Calculated properties

Hf3Ir in Pm-3n
functional: MACE-MPA-0 (machine-learned potential)
volume: 19.5 Å³/atom

Ga3Al2P4As in R3m
functional: DFT-PBEsol
volume: 20.7 Å³/atom